First-principles data

orthorhombic TiTaNbMo6(100) (#42), t_film = 9.1 Å
functional: HSE
workfunction: 4.7 eV

orthorhombic Ti3Mo2Pt(010) (#65), t_film = 6.6 Å
functional: GGA-PBEsol
workfunction: 4.4 eV

tetragonal Pu2Pd2In(101) (#127), t_film = 5.2 Å
functional: DFT-LDA
remark: not the ground state
workfunction: 3.8 eV

Y2CuSe (Cmcm), (100) surface, 3.9 Å film
functional: r²SCAN
workfunction: 2.8 eV

monoclinic LaRhGe(110) (#12), t_film = 8.2 Å
functional: HSE
workfunction: 4.0 eV

La2Rh, (11-20)-cut slab, slab thickness of about 8 Å
functional: GGA-PBEsol
workfunction: 3.0 eV

HfCu2 (I4/mmm), (110) surface, 6.9 Å film
functional: r²SCAN
workfunction: 4.2 eV

tetragonal TiNb(110) (#123), t_film = 14.5 Å
functional: r²SCAN
workfunction: 4.6 eV

Pd5S2 (C2/c), (001) surface, 13.4 Å film
functional: HSE
workfunction: 5.2 eV

RuPt3, (110) film, about 10 Å thick ({100} on the underlying cubic axes)
functional: GGA-PBEsol
workfunction: 5.6 eV

orthorhombic CaYIr2Ga(010) (#44), t_film = 8.6 Å
functional: BEEF-vdW
workfunction: 3.7 eV

orthorhombic Sr2Pd2Ga(100) (#71), t_film = 8.6 Å
functional: HSE
workfunction: 2.7 eV

Ta5Ru, (010)-cut slab, around 14 Å thick, {110} surface in the parent cubic setting, substitutional Hf on the outermost Ta sites
functional: AM05
workfunction: 4.0 eV

Y4AgAl3, (110)-cut slab, slab thickness of about 10 Å
functional: GGA-PBEsol
workfunction: 3.4 eV

Zr2NbSe6 (C2/m), sheet, 2 layers
functional: rVV10
workfunction: 5.3 eV

orthorhombic ScSe5 (#63), two-dimensional structure, 2-layer stack
functional: r2SCAN+rVV10+SOC
remark: doubtful
workfunction: 5.7 eV

orthorhombic Pt6Ni5P(001) (#71), t_film = 5.7 Å
functional: r²SCAN
workfunction: 5.1 eV

ThCd2 (P6/mmm), (11-20) surface, 12.5 Å film
functional: HISS
workfunction: 4.1 eV

tetragonal Ir3Rh(100) (#139), t_film = 9.5 Å
functional: GGA-PBEsol
workfunction: 5.5 eV

orthorhombic V5Cu(010) (#65), t_film = 18.0 Å
functional: GGA-PBEsol
workfunction: 4.9 eV

SrPd2Si2, (100) film, about 8 Å thick, with Cu for the outermost Pd
functional: HSE
workfunction: 3.8 eV

Ag8Ga (I4/mmm), (100) surface, 8.5 Å film
functional: r²SCAN
workfunction: 4.2 eV

hexagonal ScPdP(10-10) (#189), t_film = 5.7 Å
functional: r2SCAN+SOC
workfunction: 3.3 eV

hexagonal IrB(11-20) (#187), t_film = 7.5 Å
functional: SOGGA
workfunction: 5.4 eV